Crystal & Symmetry & Theory & ΔEf [eV/atom] & expt. \\
\hline
NaLuHg₂O₄ & C2/m & PBEsol & -1.6 & - \\
CsPd5PbS2 & P4/mmm & PBEsol & -0.5 & - \\
Na3BaCaN & P3m1 & r2SCAN & -0.3 & - \\
FePS & P2₁/c & r2SCAN & -0.4 & - \\
HgGa₄As₄Se & R3m & r²SCAN+rVV10 & -0.4 & - \\
Cd₂Cl₃ & C2/m & r²SCAN+rVV10 & -1.2 & - \\
beryllium telluride & P6₃mc & r2SCAN & -0.5 & - \\
RbAuP & P4₁2₁2 & r²SCAN+rVV10 & -0.5 & - \\
YInO3 & R3c & r2SCAN & -2.8 & - \\
CsLuO₂ & I4̄2d & r2SCAN & -2.8 & - \\
CsZnTaTe4 & I-4 & r2SCAN & -0.7 & - \\
AuI & P-6m2 & r2SCAN & 0.1 & AuI (P42/ncm): formation enthalpy 0 eV/atom (298 K) \\
Li₂Ca₂(CO₃)₃ & Amm2 & r2SCAN & -2.3 & - \\
SnP₂Se₆ & R3 & r²SCAN+rVV10 & -0.2 & - \\
Be4BN & I41/amd & r2SCAN & -0.3 & - \\
sodium hexafluorophosphate & R3̄ & r2SCAN & -3.0 & - \\